DFT results

gaseous OsF5, name: osmium pentafluoride | binary-encounter-Bethe (BEB) theory on Hartree-Fock orbitals with an ωB97M-V threshold (remark: not checked against measurements; Hartree-Fock's electronic state may differ from DFT's) | total ionization cross section at an incident electron energy of 15 eV: 0.0660 Å² | total ionization cross section at an incident electron energy of 20 eV: 0.478 Å² | total ionization cross section at an incident electron energy of 30 eV: 2.88 Å² | total ionization cross section at an incident electron energy of 50 eV: 5.85 Å² | total ionization cross section at an incident electron energy of 70 eV: 7.24 Å² | total ionization cross section at an incident electron energy of 100 eV: 8.04 Å²
gaseous MoF5(NCO), name: pentafluoro(isocyanato)molybdenum | binary-encounter-Bethe (BEB) theory on Hartree-Fock orbitals with an ωB97M-V threshold (remark: not checked against measurements; Hartree-Fock's electronic state may differ from DFT's) | total ionization cross section at an incident electron energy of 15 eV: 0.319 Å² | total ionization cross section at an incident electron energy of 20 eV: 1.12 Å² | total ionization cross section at an incident electron energy of 30 eV: 4.50 Å² | total ionization cross section at an incident electron energy of 50 eV: 8.53 Å² | total ionization cross section at an incident electron energy of 70 eV: 10.4 Å² | total ionization cross section at an incident electron energy of 100 eV: 11.3 Å²
gaseous BH(OH)2, name: dihydroxyborane | binary-encounter-Bethe (BEB) theory on Hartree-Fock orbitals with an ωB97M-V threshold (remark: not checked against measurements) | total ionization cross section at an incident electron energy of 15 eV: 0.347 Å² | total ionization cross section at an incident electron energy of 20 eV: 1.29 Å² | total ionization cross section at an incident electron energy of 30 eV: 3.10 Å² | total ionization cross section at an incident electron energy of 50 eV: 4.82 Å² | total ionization cross section at an incident electron energy of 70 eV: 5.41 Å² | total ionization cross section at an incident electron energy of 100 eV: 5.52 Å²
gaseous SnFCl3, name: trichlorofluorotin | binary-encounter-Bethe (BEB) theory on Hartree-Fock orbitals with an ωB97M-V threshold (remark: not checked against measurements) | total ionization cross section at an incident electron energy of 15 eV: 0.700 Å² | total ionization cross section at an incident electron energy of 20 eV: 3.52 Å² | total ionization cross section at an incident electron energy of 30 eV: 7.68 Å² | total ionization cross section at an incident electron energy of 50 eV: 11.3 Å² | total ionization cross section at an incident electron energy of 70 eV: 12.1 Å² | total ionization cross section at an incident electron energy of 100 eV: 11.9 Å²
gaseous MoHF5, name: pentafluorohydridomolybdenum | binary-encounter-Bethe (BEB) theory on Hartree-Fock orbitals with an ωB97M-V threshold (remark: not checked against measurements; Hartree-Fock's electronic state may differ from DFT's) | total ionization cross section at an incident electron energy of 15 eV: 0.101 Å² | total ionization cross section at an incident electron energy of 20 eV: 0.577 Å² | total ionization cross section at an incident electron energy of 30 eV: 3.06 Å² | total ionization cross section at an incident electron energy of 50 eV: 6.00 Å² | total ionization cross section at an incident electron energy of 70 eV: 7.39 Å² | total ionization cross section at an incident electron energy of 100 eV: 8.17 Å²
gaseous GeF3(OH), name: trifluoro(hydroxy)germane | binary-encounter-Bethe (BEB) theory on Hartree-Fock orbitals with an ωB97M-V threshold (remark: not checked against measurements) | total ionization cross section at an incident electron energy of 15 eV: 0.0584 Å² | total ionization cross section at an incident electron energy of 20 eV: 0.571 Å² | total ionization cross section at an incident electron energy of 30 eV: 2.65 Å² | total ionization cross section at an incident electron energy of 50 eV: 5.02 Å² | total ionization cross section at an incident electron energy of 70 eV: 6.07 Å² | total ionization cross section at an incident electron energy of 100 eV: 6.58 Å²
gaseous MoF4Cl2, name: dichlorotetrafluoromolybdenum | binary-encounter-Bethe (BEB) theory on Hartree-Fock orbitals with an ωB97M-V threshold (remark: not checked against measurements; Hartree-Fock's electronic state may differ from DFT's) | total ionization cross section at an incident electron energy of 15 eV: 0.620 Å² | total ionization cross section at an incident electron energy of 20 eV: 2.44 Å² | total ionization cross section at an incident electron energy of 30 eV: 6.39 Å² | total ionization cross section at an incident electron energy of 50 eV: 10.4 Å² | total ionization cross section at an incident electron energy of 70 eV: 11.9 Å² | total ionization cross section at an incident electron energy of 100 eV: 12.4 Å²
gaseous NbOCl3, name: trichlorooxoniobium | binary-encounter-Bethe (BEB) theory on Hartree-Fock orbitals with an ωB97M-V threshold (remark: not checked against measurements; Hartree-Fock's electronic state may differ from DFT's) | total ionization cross section at an incident electron energy of 15 eV: 0.728 Å² | total ionization cross section at an incident electron energy of 20 eV: 3.87 Å² | total ionization cross section at an incident electron energy of 30 eV: 8.25 Å² | total ionization cross section at an incident electron energy of 50 eV: 12.0 Å² | total ionization cross section at an incident electron energy of 70 eV: 13.0 Å² | total ionization cross section at an incident electron energy of 100 eV: 12.9 Å²
gaseous ZnFCl, name: chlorofluorozinc | binary-encounter-Bethe (BEB) theory on Hartree-Fock orbitals with an ωB97M-V threshold (remark: not checked against measurements) | total ionization cross section at an incident electron energy of 15 eV: 0.571 Å² | total ionization cross section at an incident electron energy of 20 eV: 1.92 Å² | total ionization cross section at an incident electron energy of 30 eV: 3.92 Å² | total ionization cross section at an incident electron energy of 50 eV: 5.83 Å² | total ionization cross section at an incident electron energy of 70 eV: 6.43 Å² | total ionization cross section at an incident electron energy of 100 eV: 6.53 Å²
gaseous O3, name: ozone | binary-encounter-Bethe (BEB) theory on Hartree-Fock orbitals with an ωB97M-V threshold (remark: not checked against measurements; its ionization threshold is unsure; spin-contaminated) | total ionization cross section at an incident electron energy of 15 eV: 0.100 Å² | total ionization cross section at an incident electron energy of 20 eV: 0.551 Å² | total ionization cross section at an incident electron energy of 30 eV: 1.62 Å² | total ionization cross section at an incident electron energy of 50 eV: 2.94 Å² | total ionization cross section at an incident electron energy of 70 eV: 3.53 Å² | total ionization cross section at an incident electron energy of 100 eV: 3.81 Å²
gaseous SiF3Cl, name: chlorotrifluorosilane | binary-encounter-Bethe (BEB) theory on Hartree-Fock orbitals with an ωB97M-V threshold (remark: not checked against measurements) | total ionization cross section at an incident electron energy of 15 eV: 0.260 Å² | total ionization cross section at an incident electron energy of 20 eV: 1.18 Å² | total ionization cross section at an incident electron energy of 30 eV: 3.58 Å² | total ionization cross section at an incident electron energy of 50 eV: 6.13 Å² | total ionization cross section at an incident electron energy of 70 eV: 7.10 Å² | total ionization cross section at an incident electron energy of 100 eV: 7.43 Å²
gaseous OsO3F2, name: difluorotrioxoosmium | binary-encounter-Bethe (BEB) theory on Hartree-Fock orbitals with an ωB97M-V threshold (remark: not checked against measurements; its ionization threshold is unsure; Hartree-Fock's electronic state may differ from DFT's) | total ionization cross section at an incident electron energy of 15 eV: 0.0759 Å² | total ionization cross section at an incident electron energy of 20 eV: 0.862 Å² | total ionization cross section at an incident electron energy of 30 eV: 3.51 Å² | total ionization cross section at an incident electron energy of 50 eV: 6.58 Å² | total ionization cross section at an incident electron energy of 70 eV: 7.92 Å² | total ionization cross section at an incident electron energy of 100 eV: 8.60 Å²